Crystal	Case	Method	Remark	Result
clean Pt(111) surface	tetrakis(dimethylamido)hafnium adsorbed on a full inhibitor layer of acetic acid (bound by AcOH → C2H3O2* + ½ H2; 7.2 per nm²), simulation cell cross-section 1.67 nm²	r2SCAN+rVV10	not checked against measurements	molecular adsorption energy (negative if bound) -0.57 eV
hydroxylated m-HfO₂(-111) (2.3 terminal OH/nm², 2.3 bridging OH/nm²)	reaction Hf(NMe2)4 → Hf(NMe2)3* + NMe2* (Hf(NMe2)4 = tetrakis(dimethylamido)hafnium) at a full inhibitor layer of aniline (bound by aniline + OH* → C6H6N* + H2O; 4.6 per nm²), less one molecule per cell,, 1.31 nm² supercell, gas pressure 10 Pa	transition-state theory on r2SCAN+rVV10	not checked against measurements; from a constrained structure, not a true saddle; the final products' energy is unknown; with estimated vibrations	base-10 logarithm of the per-site net rate in s⁻¹ at 150 °C, assuming no competing reactions -48.8; base-10 logarithm of the per-site net rate in s⁻¹ at 250 °C, assuming no competing reactions -41.1; base-10 logarithm of the per-site net rate in s⁻¹ at 350 °C, assuming no competing reactions -35.9